r2SCAN+rVV10 predicts that the reaction MoO2Cl2 → MoO2Cl* + Cl* at a full inhibitor layer of aniline (bound by aniline + OH* → C6H6N* + H2O; 4.3 per nm²) on amorphous InGaZnO4 with 6.9×10¹⁴ OH/cm² (1.16 nm² supercell) (remark: an unconfirmed saddle; one patch of a glass that a learned potential made; the slab has a lower form) has a QTAIM charge of the reacting O atom at the transition state of -1.25 e, a QTAIM charge of the reacting Zn atom at the transition state of 1.28 e, a QTAIM charge of the reacting Mo atom at the transition state of 2.58 e and a QTAIM charge of the reacting Cl atom at the transition state of -0.64 e.
HSE06 predicts that Ge on Si's site next to interstitial H in alpha-quartz SiO2 in P3221 (charge 0, spin 1/2, about C1 symmetry, nucleus: O with 2 Si at 1.61 to 1.62 Å, 3.25 Å from the atom with the most spin) (remark: this charge is never the stable one) has a ¹⁷O hyperfine coupling (Axx + Ayy + Azz)/3 of -6.90 MHz, an anisotropic ¹⁷O hyperfine coupling constant b (A∥ = a + 2b) of -1.37 MHz, a ¹⁷O quadrupole coupling constant of -5.39 MHz, a ηQ of 0.22, an atomic spin population (Voronoi partitioning) of 0.016 electrons and a s contribution to the site's PAW-sphere spin magnetisation of 0.001 electrons.